Formula & Case & Functional & Remark & Initial-state ΔBE(O 1s) vs. the O mean in the defect-free film [eV] & O 1s binding energy shift in the initial-state approximation, relative to the same atom without the defect [eV] \\
\hline
amorphous phase of In-Ga-Zn-O with 2:1:2 cation stoichiometry & O atom (bonded to 2 In, 1 Ga and 1 Zn; 2.92 Å from the defect) at interstitial H (charge -1; as H on metal; nearest metals Zn at 1.8 Å, In at 1.9 Å, Zn at 2.4 Å, In at 3.3 Å and Zn at 3.4 Å) & DFT-r2SCAN & not checked against measurements; a learned potential made the glass; usually not the lowest form at this charge; without the cell's charged background, about 0.2 eV higher per unit of positive charge; with the core hole its sign may differ & -0.29 & -0.24 \\
InGaZnO$_4$ in the amorphous phase & O atom (bonded to 1 In, 1 Ga and 1 Zn; 2.63 Å from the defect) at an O vacancy holding one H (charge -1; as H on metal; the missing O was bonded to 2 Ga and 1 Zn; nearest metals In at 2.0 Å, In at 2.1 Å, In at 2.4 Å, Ga at 2.8 Å and Ga at 3.5 Å) & DFT-r2SCAN & not checked against measurements; a learned potential made the glass; it may ionize in a larger cell; metals trap two of the electrons, and in HSE06 such forms are almost never as stable as charge +1; without the cell's charged background, about 0.2 eV higher per unit of positive charge; with the core hole its sign may differ & -0.01 & -0.40 \\
amorphous oxide of In and Zn in the atomic ratio 1:3 & O atom (bonded to 3 In and 1 Zn; 3.41 Å from the defect) at an O vacancy holding one H (charge -1; as H on metal; the missing O was bonded to 2 In and 2 Zn; nearest metals Zn at 1.8 Å, In at 2.0 Å, In at 2.3 Å, Zn at 2.4 Å and Zn at 3.3 Å) & DFT-r2SCAN & not checked against measurements; a learned potential made the glass; it may ionize in a larger cell; metals trap two of the electrons, and in HSE06 such forms are almost never as stable as charge +1; without the cell's charged background, about 0.2 eV higher per unit of positive charge; with the core hole its sign may differ & 0.23 & 0.06 \\
amorphous phase of In-Ga-Zn-O with 4:2:3 cation stoichiometry & O atom (bonded to 4 In; 3.19 Å from the defect) at interstitial H (charge +1; as a hydroxyl; nearest metals In at 2.6 Å, In at 2.6 Å, In at 2.7 Å, Ga at 2.8 Å and In at 3.0 Å) & DFT-r2SCAN & not checked against measurements; a learned potential made the glass; without the cell's charged background, about 0.2 eV higher per unit of positive charge; with the core hole its sign may differ & -0.18 & 0.26 \\
amorphous phase of In-Ga-Zn-O with 3:1:2 cation stoichiometry & O atom (bonded to 2 In and 1 Ga; 3.54 Å from the defect) at interstitial H (charge -1; as a hydroxyl; nearest metals Zn at 2.3 Å, Ga at 2.4 Å, Zn at 2.7 Å, In at 2.8 Å and Ga at 2.8 Å) & DFT-r2SCAN & not checked against measurements; a learned potential made the glass; it may ionize in a larger cell; metals trap two of the electrons, and in HSE06 such forms are almost never as stable as charge +1; includes a lasting rearrangement of the glass; without the cell's charged background, about 0.2 eV higher per unit of positive charge; with the core hole its sign may differ & 0.64 & 0.13 \\
amorphous phase of In-Ga-Zn-O with 2:1:3 cation stoichiometry & O atom (bonded to 2 In and 1 Ga; 3.24 Å from the defect) at an O vacancy holding one H (charge -1; as H on metal; the missing O was bonded to 1 In, 2 Ga and 1 Zn; nearest metals Ga at 1.3 Å, In at 1.7 Å, Zn at 2.7 Å, Ga at 3.1 Å and Zn at 3.3 Å) & DFT-r2SCAN & not checked against measurements; a learned potential made the glass; metals trap two of the electrons, and in HSE06 such forms are almost never as stable as charge +1; without the cell's charged background, about 0.2 eV higher per unit of positive charge; with the core hole its sign may differ & 0.29 & -0.19 \\
amorphous phase of In-Ga-Zn-O with 1:3:6 cation stoichiometry & O atom (neighbours Ga at 1.92 Å (which has 4 O), Zn at 1.99 Å (4 O), Zn at 2.01 Å (4 O), Zn at 2.07 Å (4 O); 2.55 Å from the defect) at an O vacancy (charge +2; the missing O was bonded to 4 Zn; nearest metals Zn at 2.2 Å, Zn at 2.3 Å, Zn at 2.5 Å, Zn at 2.6 Å and Zn at 2.7 Å) & DFT-r2SCAN & not checked against measurements; a learned potential made the glass; without the cell's charged background, about 0.2 eV higher per unit of positive charge; with the core hole its sign may differ & 0.72 & 0.93 \\
amorphous In-Ga-Zn oxide (In:Ga:Zn = 1:1:4) & O atom (bonded to 1 In and 3 Zn; 3.00 Å from the defect) at an O vacancy holding one H (charge +1; as H on metal; the missing O was bonded to 4 Zn; nearest metals Zn at 1.9 Å, Zn at 2.1 Å, Zn at 2.4 Å, Zn at 2.8 Å and Zn at 2.9 Å) & DFT-r2SCAN & not checked against measurements; a learned potential made the glass; without the cell's charged background, about 0.2 eV higher per unit of positive charge; with the core hole its sign may differ & 0.06 & 0.26 \\
In$_2$O$_3$ in the amorphous phase & O atom (bonded to 4 In; 3.82 Å from the defect) at interstitial H (charge +1; as a hydroxyl; nearest metals In at 2.9 Å, In at 2.9 Å, In at 2.9 Å, In at 3.1 Å and In at 3.1 Å) & DFT-r2SCAN & not checked against measurements; a learned potential made the glass; without the cell's charged background, about 0.2 eV higher per unit of positive charge; with the core hole its sign may differ & 0.55 & 0.17 \\
amorphous oxide of In and Ga in the atomic ratio 1:2 & O atom (bonded to 2 In and 1 Ga; to 2 In and 2 Ga without the defect; 2.21 Å from the defect) at an O vacancy (charge +2; the missing O was bonded to 1 In and 2 Ga; nearest metals Ga at 1.8 Å, Ga at 2.2 Å, In at 2.7 Å, Ga at 3.5 Å and Ga at 3.5 Å) & DFT-r2SCAN & not checked against measurements; a learned potential made the glass; includes a lasting rearrangement of the glass; without the cell's charged background, about 0.2 eV higher per unit of positive charge; with the core hole its sign may differ & -0.01 & 0.39 \\
amorphous In-Ga-Zn oxide (In:Ga:Zn = 5:1:3) & O atom (bonded to 1 In and 2 Ga; 2.80 Å from the defect) at interstitial H (charge -1; as a hydroxyl; nearest metals Ga at 2.4 Å, Ga at 2.6 Å, Zn at 2.6 Å, In at 2.7 Å and In at 2.8 Å) & DFT-r2SCAN & not checked against measurements; a learned potential made the glass; it may ionize in a larger cell; metals trap two of the electrons, and in HSE06 such forms are almost never as stable as charge +1; includes a lasting rearrangement of the glass; without the cell's charged background, about 0.2 eV higher per unit of positive charge; with the core hole its sign may differ & 0.07 & 0.03 \\
amorphous phase of In-Ga-Zn-O with 3:2:1 cation stoichiometry & O atom (bonded to 2 In and 1 Ga; 2.44 Å from the defect) at an O vacancy (charge 0; the missing O was bonded to 2 In and 1 Ga; nearest metals In at 1.8 Å, In at 2.3 Å, Ga at 2.6 Å, Ga at 3.0 Å and Ga at 3.3 Å) & DFT-r2SCAN & not checked against measurements; a learned potential made the glass; it may ionize in a larger cell; with the core hole its sign may differ & -0.20 & 0.27 \\
amorphous In-Ga-Zn oxide (In:Ga:Zn = 2:2:1) & O atom (bonded to 2 In and 1 Ga; 1.71 Å from the defect) at interstitial H (charge +1; as a hydroxyl; nearest metals In at 2.3 Å, Ga at 2.6 Å, In at 2.6 Å, In at 2.7 Å and Ga at 2.9 Å) & DFT-r2SCAN & not checked against measurements; a learned potential made the glass; without the cell's charged background, about 0.2 eV higher per unit of positive charge; with the core hole its sign may differ & -0.04 & 0.03 \\
amorphous phase of In-Ga-Zn-O with 1:3:2 cation stoichiometry & O atom (bonded to 3 Ga; 3.66 Å from the defect) at interstitial H (charge -1; as a hydroxyl; nearest metals Ga at 2.5 Å, Zn at 2.5 Å, Ga at 2.6 Å, In at 3.0 Å and Zn at 3.4 Å) & DFT-r2SCAN & not checked against measurements; a learned potential made the glass; metals trap two of the electrons, and in HSE06 such forms are almost never as stable as charge +1; without the cell's charged background, about 0.2 eV higher per unit of positive charge; with the core hole its sign may differ & -0.20 & -0.43 \\
amorphous oxide of In and Ga in the atomic ratio 2:1 & O atom (bonded to 4 In; 3.28 Å from the defect) at an O vacancy (charge +2; the missing O was bonded to 3 In and 1 Ga; nearest metals Ga at 2.1 Å, In at 2.4 Å, In at 2.6 Å, Ga at 3.2 Å and In at 3.3 Å) & DFT-r2SCAN & not checked against measurements; a learned potential made the glass; without the cell's charged background, about 0.2 eV higher per unit of positive charge; with the core hole its sign may differ & 0.54 & 0.42 \\
amorphous phase of In-Ga-Zn-O with 1:1:2 cation stoichiometry & O atom (bonded to 1 In, 1 Ga and 2 Zn; 2.82 Å from the defect) at an O vacancy holding two H (charge 0; as two H on metals; the missing O was bonded to 2 In and 2 Zn; nearest metals Zn at 1.8 Å, In at 2.2 Å, In at 2.4 Å, Zn at 3.0 Å and Ga at 3.4 Å) & DFT-r2SCAN & not checked against measurements; a learned potential made the glass; with the core hole its sign may differ & 0.17 & -0.05 \\
Ga$_2$O$_3$ in the amorphous phase & O atom (bonded to 3 Ga; 3.79 Å from the defect) at interstitial H (charge +1; as a hydroxyl; nearest metals Ga at 2.4 Å, Ga at 2.5 Å, Ga at 2.7 Å, Ga at 3.1 Å and Ga at 3.3 Å) & DFT-r2SCAN & not checked against measurements; a learned potential made the glass; includes a lasting rearrangement of the glass; without the cell's charged background, about 0.2 eV higher per unit of positive charge; with the core hole its sign may differ & -0.62 & 0.01 \\
amorphous phase of In-Ga-Zn-O with 1:2:1 cation stoichiometry & O atom (bonded to 1 In and 2 Ga; 2.70 Å from the defect) at an O vacancy holding one H (charge -1; as H on metal; the missing O was bonded to 3 In and 1 Ga; nearest metals Ga at 2.3 Å, In at 2.3 Å, In at 2.4 Å, In at 2.5 Å and Zn at 3.1 Å) & DFT-r2SCAN & not checked against measurements; a learned potential made the glass; it may ionize in a larger cell; metals trap two of the electrons, and in HSE06 such forms are almost never as stable as charge +1; includes a lasting rearrangement of the glass; without the cell's charged background, about 0.2 eV higher per unit of positive charge; with the core hole its sign may differ & 0.20 & -0.03 \\
amorphous oxide of Ga and Zn in the atomic ratio 1:2 & O atom (bonded to 2 Ga and 1 Zn; 3.35 Å from the defect) at interstitial H (charge +1; as a hydroxyl; nearest metals Ga at 2.4 Å, Zn at 2.5 Å, Zn at 2.6 Å, Ga at 2.8 Å and Zn at 3.1 Å) & DFT-r2SCAN & not checked against measurements; a learned potential made the glass; without the cell's charged background, about 0.2 eV higher per unit of positive charge; with the core hole its sign may differ & 0.19 & 0.24 \\
amorphous In-Zn oxide (In:Zn = 2:1) & O atom (bonded to 2 In and 2 Zn; 3.55 Å from the defect) at an O vacancy holding one H (charge +1; as H on metal; the missing O was bonded to 2 In and 2 Zn; nearest metals In at 2.1 Å, Zn at 2.2 Å, Zn at 2.6 Å, In at 2.6 Å and Zn at 3.3 Å) & DFT-r2SCAN & not checked against measurements; a learned potential made the glass; without the cell's charged background, about 0.2 eV higher per unit of positive charge; with the core hole its sign may differ & -0.20 & 0.17 \\
amorphous oxide of Ga and Zn in the atomic ratio 2:1 & O atom (bonded to 2 Ga and 1 Zn; 3.53 Å from the defect) at an O vacancy holding two H (charge +2; as one H on metal and a hydroxyl; the missing O was bonded to 3 Ga; nearest metals Ga at 1.6 Å, Ga at 2.0 Å, Ga at 2.7 Å, Ga at 3.4 Å and Ga at 3.4 Å) & DFT-r2SCAN & not checked against measurements; a learned potential made the glass; includes a lasting rearrangement of the glass; without the cell's charged background, about 0.2 eV higher per unit of positive charge; with the core hole its sign may differ & -0.33 & 0.20 \\
amorphous oxide of In and Ga in the atomic ratio 1:5 & O atom (bonded to 2 In and 1 Ga; 3.94 Å from the defect) at interstitial H (charge +1; as a hydroxyl; nearest metals Ga at 2.3 Å, Ga at 2.4 Å, Ga at 2.5 Å, In at 3.1 Å and In at 3.2 Å) & DFT-r2SCAN & not checked against measurements; a learned potential made the glass; without the cell's charged background, about 0.2 eV higher per unit of positive charge; with the core hole its sign may differ & 0.04 & 0.16 \\
amorphous phase of In-Ga-Zn-O with 10:1:1 cation stoichiometry & O atom (bonded to 2 In and 1 Zn; 2.84 Å from the defect) at interstitial H (charge -1; as H on metal; nearest metals In at 1.8 Å, In at 1.9 Å, Ga at 3.1 Å, Ga at 3.3 Å and In at 3.3 Å) & DFT-r2SCAN & not checked against measurements; a learned potential made the glass; usually not the lowest form at this charge; includes a lasting rearrangement of the glass; without the cell's charged background, about 0.2 eV higher per unit of positive charge; with the core hole its sign may differ & -0.78 & -0.08 \\
amorphous oxide of In and Zn in the atomic ratio 1:1 & O atom (bonded to 4 In; 2.52 Å from the defect) at an O vacancy (charge +2; the missing O was bonded to 4 In; nearest metals In at 2.3 Å, In at 2.3 Å, In at 2.3 Å, In at 2.5 Å and In at 3.3 Å) & DFT-r2SCAN & not checked against measurements; a learned potential made the glass; the structure isn't a minimum in HSE06; includes a lasting rearrangement of the glass; without the cell's charged background, about 0.2 eV higher per unit of positive charge; with the core hole its sign may differ & -0.29 & 0.35 \\
amorphous oxide of In and Ga in the atomic ratio 3:1 & O atom (bonded to 4 In; 3.98 Å from the defect) (the lower in shift of 2 such) at an O vacancy holding two H (charge +2; as one H on metal and a hydroxyl; the missing O was bonded to 1 In and 2 Ga; nearest metals Ga at 1.7 Å, Ga at 2.2 Å, In at 2.4 Å, In at 3.2 Å and Ga at 3.4 Å) & DFT-r2SCAN & not checked against measurements; a learned potential made the glass; includes a lasting rearrangement of the glass; without the cell's charged background, about 0.2 eV higher per unit of positive charge; with the core hole its sign may differ & 0.01 & 0.12 \\
amorphous phase of In-Ga-Zn-O with 1:4:1 cation stoichiometry & O atom (bonded to 3 Ga; 2.83 Å from the defect) at an O vacancy holding one H (charge -1; as H on metal; the missing O was bonded to 1 In and 2 Ga; nearest metals Ga at 1.7 Å, In at 1.8 Å, Ga at 2.3 Å, Ga at 3.2 Å and Ga at 3.3 Å) & DFT-r2SCAN & not checked against measurements; a learned potential made the glass; metals trap two of the electrons, and in HSE06 such forms are almost never as stable as charge +1; without the cell's charged background, about 0.2 eV higher per unit of positive charge; with the core hole its sign may differ & -0.30 & 0.04 \\
amorphous oxide of Ga and Zn in the atomic ratio 1:1 & O atom (bonded to 1 Ga and 3 Zn; 3.94 Å from the defect) at interstitial H (charge +1; as a hydroxyl; nearest metals Zn at 2.3 Å, Zn at 2.4 Å, Zn at 2.5 Å, Zn at 2.8 Å and Zn at 3.2 Å) & DFT-r2SCAN & not checked against measurements; a learned potential made the glass; without the cell's charged background, about 0.2 eV higher per unit of positive charge; with the core hole its sign may differ & 0.36 & 0.16 \\